| Formula | Space group | System | Functional | Remark | Result |
|---|---|---|---|---|---|
| fluorinated (-111) facet of m-HfO2 carrying 18.3 F per nm² | - | one impact of a neutral 75 eV Ar atom, incidence normal to the surface, impact site 0.1 Å from the uppermost Hf atom, passing 0.54 Å from F sitting 1.8 Å above the top and 0.10 Å from Hf sitting at the top, target at 0 K | RPBE on r2SCAN geometries | not checked against measurements; one trajectory, not a mean | E_final − E_initial (relaxed slab + outgoing species at rest vs. untouched slab + free projectile) 6.93 eV |
| amorphous InZnO_x (In/Zn = 1/5) | - | In atom (neighbours O at 2.12, 2.12, 2.21, 2.22, 2.30 and 2.33 Å; nearest metal Zn at 2.97 Å; 4.78 Å from the defect) at an O vacancy with one H 2.1 Å away (charge 0; as H on metal; the missing O was bonded to 4 Zn; the metals nearest to the vacant site are Zn at 1.9 Å, Zn at 2.0 Å, Zn at 2.1 Å, Zn at 2.4 Å and Zn at 2.7 Å) | LAK on r2SCAN geometries | not checked against measurements; a learned potential made the glass; it may ionize in a larger cell; the isotropic part lacks core polarization; this form is never the stable one in HSE06 | isotropic ¹¹⁵In HFCC 107 MHz; principal value of A(¹¹⁵In) with the smallest magnitude 106 MHz; principal hyperfine parameter A_ii of ¹¹⁵In (second largest in magnitude) 107 MHz; principal hyperfine parameter A_ii of ¹¹⁵In (largest in magnitude) 107 MHz |
| hafnium mononitride (HfN) | Fm-3m | scandium atom occupying a hafnium lattice site (Sc_Hf), element-rich limits at μ_i = μ_i(pure element) or where a vacancy formation energy reaches zero, other compounds neglected | r²SCAN | not checked against measurements | solution energy of Sc under Hf-rich conditions, relative to bulk Sc -1.51 eV; solution energy of Sc under N-rich conditions, relative to bulk Sc -2.39 eV |
| hafnium orthosilicate (HfSiO4) | I41/amd | tungsten atom occupying a hafnium lattice site (W_Hf) | HSE | - | PL FWHM (300 K, hole capture, initial charge 0) 0.80 eV |
| titanium disilicide (TiSi2) | Fddd | osmium atom occupying a titanium lattice site (Os_Ti) | RPBE on r2SCAN geometries | not checked against measurements | defect formation energy of dissolved Os, chemical potentials fixed by bulk Os and bulk Ti 0.76 eV |
| hydroxylated α-cristobalite SiO2(101) (single silanols, 4.9 OH/nm²) | - | band of the antisymmetric C-H stretch of CH3 bonded to N (the higher in wavenumber of 2 such; 5 modes per cell) at the reacting site after the step O-H* + HfCp(NMe2)3 → O-Hf(NMe2)3* + CpH, slab model with a cell area of 1.6 nm² | GGA-PBEsol | not checked against measurements; the product may have lower forms; rough, from few k-points | integrated IR absorption intensity per cell, summed over both in-plane polarisations 70 km/mol |
| hydroxylated (001) surface of anatase TiO2, bearing 4.7 terminal OH groups per square nanometre | - | reaction O-Ti(OMe)3* + H2O → O-Ti(OH)(OMe)2* + MeOH (co-reactant's ligand exchange; following O-H* + Ti(OMe)4 → O-Ti(OMe)3* + MeOH; the grafted Ti is bonded to one O and one OH of the surface), 1.28 nm² simulation cell | r2SCAN+rVV10 | - | bond distance of the new Ti-O bond in the product state 1.90 angstrom; bond distance of the new H-O bond in the product state 1.01 angstrom |
| amorphous oxide with a metal composition of In:Ga:Zn = 2:3:1 | - | Ga atom (bonded to 4 O; 3.78 Å from the defect) at interstitial H (charge -1; as H on metal; nearest metals In at 1.9 Å, In at 2.0 Å, Ga at 2.7 Å, In at 3.1 Å and Zn at 3.2 Å) | r²SCAN | not checked against measurements; a learned potential made the glass; usually not the lowest form at this charge; includes a lasting rearrangement of the glass; without the cell's charged background, about 0.2 eV higher per unit of positive charge; with the core hole its sign may differ | initial-state Ga 1s core-level binding energy shift relative to the Ga average in the defect-free film -0.03 eV; Ga 1s binding energy shift in the initial-state approximation, relative to the same atom without the defect -0.36 eV |
| amorphous Ga-Zn oxide (Ga:Zn = 1:1) | - | O atom (bonded to 2 Ga and 1 Zn; 3.19 Å from the defect) at an O vacancy (charge 0; the missing O was bonded to 1 Ga and 2 Zn; nearest metals Ga at 1.5 Å, Zn at 1.8 Å, Zn at 2.1 Å, Ga at 2.8 Å and Ga at 3.3 Å) | HSE06 on r2SCAN geometries | such values missed their lab check; a learned potential made the glass | C_Q(¹⁷O) -3.67 MHz |
| inward migration of oxygen at the Si/Ti-terminated (0001) surface of Ti5Si3 | - | 10.4 at./nm² of adsorbed O (5 per simulation cell), weakest-bound atom migrating from the shallower (≤ 2.15 Å) to the deeper (2.15–4.3 Å) subsurface region, most stable site in each, others as surface spectators | BEEF-vdW + harmonic transition-state theory on rescaled rev-vdW-DF2 geometries and vibrations | not checked against measurements | log₁₀ rate constant (s⁻¹) at 200 °C -11.0; log₁₀ rate constant (s⁻¹) at 300 °C -6.9; log₁₀ rate constant (s⁻¹) at 400 °C -3.9 |
| Al2O3/Al0.25Ga0.75N(0001) stack | - | N vacancy (charge 0; spin moment 1 μB; 4.0 Å into the Al0.25Ga0.75N from the interface at the Ga face (0001) of Al0.25Ga0.75N; nearest its centre are Ga at 1.9 Å, Al at 1.9 Å and Ga at 2.0 Å) in a stack | PBEsol on HSE06 geometries | atoms' shifts narrowly missed their lab check; one small model of the interface; the glass has partly ordered | initial-state N 1s binding-energy shift caused by the defect, mean over 2 atoms 3.1 Å from the defect's centre, the 2nd highest in value of 3 sorts there 0.12 eV; initial-state ΔBE(N 1s) due to the defect (single atom, highest ΔBE of 3 site types 3.1 Å from defect center) 0.26 eV; defect-induced initial-state ΔE_B(Ga 2p) for one atom at a distance of 3.2 Å from the defect center 0.01 eV; defect-induced N 1s BE shift without final-state effects (one atom 3.2 Å from the defect center, 3rd highest signed value of the 3 site types there) -0.08 eV; defect-induced ΔE_B(N 1s) (initial state, one atom 3.2 Å from the defect center, 2nd highest of 3 distinct values there) 0.00 eV; initial-state N 1s binding-energy shift caused by the defect (mean over 2 atoms 3.2 Å from the defect's centre, the highest in value of 3 sorts there) 0.07 eV |
| O substituting for N at the Σ7 (21-30) twin boundary in WC-type TaN | - | substitutional at the most open N site, one solute per 0.90 nm² | r²SCAN | not checked against measurements | solute binding energy relative to a substitutional site in bulk TaN, negative if bound -1.32 eV |